Relaxed structures from a DFT study of the aqueous cleavage of the Si-Ge bond of SiH2(GeH3)-GeH3 (a cluster model of SiGe) by HF2⁻; 6 further explicit waters

They can include metastable forms and fragments. Learned potentials proposed many of the starting structures.

The reactants' complex (2 F, 2 Ge, 21 H, 6 O and 1 Si atoms, charge -1, singlet), relaxed in B3LYP-D4 in a continuum of water:
32
pbc="F F F"
Ge 1.397 0.477 3.585
Si 2.681 -0.318 1.732
Ge 3.523 1.493 0.421
F -0.043 -2.411 -1.092
F -3.515 -1.159 -0.333
O -1.588 0.265 -3.286
O -0.478 1.291 0.261
O -2.945 1.349 -1.105
O -2.181 -2.04 -2.157
O 0.812 0.014 -1.893
O -1.194 -1.204 1.039
H 0.631 -0.67 4.277
H 2.331 1.127 4.628
H 0.371 1.542 3.148
H 3.833 -1.102 2.258
H 1.865 -1.229 0.892
H 4.224 0.986 -0.857
H 2.398 2.46 0.006
H 4.556 2.294 1.243
H -2.002 -1.212 -2.71
H -0.674 0.257 -2.911
H -2.107 0.77 -2.613
H -0.106 1.82 0.982
H -0.705 0.41 0.663
H -2.126 1.514 -0.59
H -3.24 0.459 -0.79
H -2.805 -1.697 -1.371
H -1.241 -2.258 -1.705
H 0.515 0.569 -1.141
H 0.595 -0.904 -1.599
H -0.677 -1.699 0.36
H -2.105 -1.196 0.66

The products' complex (2 F, 2 Ge, 21 H, 6 O and 1 Si atoms, charge -1, singlet), relaxed in B3LYP-D4 in a continuum of water:
32
pbc="F F F"
Ge -0.161 1.095 -2.128
Si -2.408 0.298 -1.85
Ge 0.459 -2.928 -2.568
F -2.739 0.325 -3.568
F -2.084 0.262 -0.018
O 1.247 2.849 1.116
O -0.261 0.335 3.544
O 2.284 0.614 2.349
O 1.853 -1.582 0.819
O -1.377 2.191 1.776
O -0.778 -1.55 1.532
H -0.025 2.57 -1.662
H 0.869 0.303 -1.289
H 0.347 1.068 -3.592
H -2.698 -1.154 -1.758
H -3.494 1.274 -1.569
H -0.22 -2 -3.589
H 1.869 -2.398 -2.255
H 0.568 -4.347 -3.158
H -0.723 1.03 3.018
H 1.312 2.72 0.156
H 2.236 -0.188 1.763
H 1.693 2.061 1.51
H 0.68 0.442 3.286
H 3.171 0.612 2.738
H -0.644 -0.976 2.323
H 0.877 -1.622 1
H 1.921 -1.406 -0.132
H -0.48 2.485 1.491
H -1.659 1.552 1.087
H -1.261 -0.967 0.906
H -0.374 -2.97 -1.278

The reactants' complex (2 F, 2 Ge, 21 H, 6 O and 1 Si atoms, charge -1, singlet), relaxed in B3LYP-D4 in a continuum of water:
32
pbc="F F F"
Ge 2.898 -0.957 -2.094
Si 2.449 0.704 -0.436
Ge 2.918 -0.161 1.741
F -0.907 -0.842 -2.101
F -1.834 1.19 -1.605
O -1.757 -0.68 2.047
O -0.289 -2.144 0.204
O -0.491 1.742 2.508
O -3.392 -2.115 -1.513
O -1.013 3.038 0.149
O -3.643 0.12 0.195
H 4.411 -1.256 -2.155
H 2.444 -0.497 -3.496
H 2.167 -2.271 -1.755
H 1.027 1.117 -0.515
H 3.292 1.905 -0.685
H 4.429 -0.43 1.902
H 2.493 0.827 2.85
H 2.17 -1.489 1.972
H -1.335 0.162 -1.863
H -1.262 0.153 2.229
H -1.183 -1.195 1.432
H -0.41 -1.672 -0.649
H 0.666 -2.147 0.366
H 0.468 1.631 2.589
H -0.625 2.224 1.654
H -2.519 -1.838 -1.849
H -3.606 -1.402 -0.87
H -1.257 2.359 -0.524
H -0.216 3.463 -0.202
H -3.013 -0.155 0.906
H -3.08 0.615 -0.435

An intermediate (2 F, 2 Ge, 21 H, 6 O and 1 Si atoms, charge -1, singlet), relaxed in B3LYP-D4 in a continuum of water:
32
pbc="F F F"
Ge 1.94 0.628 -1.892
Si 2.38 1.401 0.331
Ge 4.79 1.882 -0.1
F 0.489 1.027 0.766
F -3.926 -2.153 -0.434
O -2.876 -1.484 2.025
O -0.084 -2.536 -0.989
O -3.48 1.169 1.759
O -2.228 -1.051 -1.665
O -1.859 1.31 -0.488
O -0.14 -1.409 1.5
H 2.772 1.41 -2.938
H 2.377 -0.854 -2.026
H 0.463 0.697 -2.342
H 2.672 0.411 1.401
H 2.063 2.803 0.707
H 5.618 2.317 1.156
H 5.079 3.031 -1.12
H 5.636 0.696 -0.671
H -4.431 1.238 1.585
H -1.904 -1.486 1.867
H -3.268 -1.816 1.19
H 0.737 -2.266 -1.429
H -3.316 0.203 1.915
H -3.166 -1.65 -1.006
H -0.005 -2.195 -0.064
H -1.398 -1.574 -1.493
H -2.079 -0.153 -1.238
H -0.966 1.265 -0.072
H -2.482 1.324 0.278
H 0.134 -0.478 1.288
H 0.46 -1.71 2.198

An intermediate (2 F, 2 Ge, 21 H, 6 O and 1 Si atoms, charge -1, singlet), relaxed in B3LYP-D4 in a continuum of water:
32
pbc="F F F"
Ge 2.786 0.651 -2.265
Si 0.775 1.641 -1.446
Ge 2.441 0.451 2.037
F 1.159 3.232 -1.166
F -3.433 -2.196 0.006
O -1.442 -2.018 1.912
O -0.03 -0.845 -1.766
O -1.347 0.682 2.42
O -2.654 -0.394 -1.33
O -2.639 1.748 0.284
O 0.925 -2.083 0.449
H 3.945 1.672 -2.265
H 3.214 -0.562 -1.419
H 2.583 0.168 -3.718
H 0.301 1.177 -0.132
H -0.304 1.746 -2.452
H 3.474 0.691 3.239
H 1.33 1.443 2.647
H 3.074 1.574 1.087
H -0.399 0.91 2.443
H -0.614 -2.143 1.395
H -2.166 -2.142 1.263
H 0.216 -1.309 -2.581
H -1.37 -0.295 2.258
H -3.094 -1.389 -0.601
H 0.357 -1.373 -1.02
H -1.695 -0.57 -1.53
H -2.666 0.426 -0.759
H -2.164 1.404 1.087
H -3.525 1.987 0.594
H 1.476 -1.409 0.947
H 1.484 -2.873 0.38

An intermediate (2 F, 2 Ge, 21 H, 6 O and 1 Si atoms, charge -1, singlet), relaxed in B3LYP-D4 in a continuum of water:
32
pbc="F F F"
Ge -3.04 1.98 -1.418
Si -1.836 0.121 -2.331
Ge 0.38 -3.131 3.107
F -2.244 0.584 -3.956
F -1.359 -0.441 -0.556
O 0.426 3.059 0.003
O 1.472 -0.015 2.37
O 2.053 1.631 -1.597
O 2.626 -0.571 -0.058
O -0.526 1.087 1.312
O 0.615 -2.3 -0.539
H -2.426 3.321 -1.887
H -4.5 1.983 -1.937
H -3.115 2.034 0.124
H -2.485 -1.207 -2.45
H -0.376 0.226 -2.578
H 1.094 -4.374 3.819
H -1.095 -3.559 3.56
H 0.269 -3.887 1.687
H 0.292 0.615 1.775
H 1.065 2.591 -0.603
H 2.291 0.826 -1.073
H 0.966 3.654 0.545
H 1.18 -0.91 2.705
H 1.482 1.299 -2.308
H 0.501 -2.844 0.265
H 1.949 -1.269 -0.276
H 3.492 -0.993 -0.168
H -0.158 1.918 0.823
H -0.874 0.472 0.594
H -0.146 -1.678 -0.53
H 2.026 -0.219 1.575
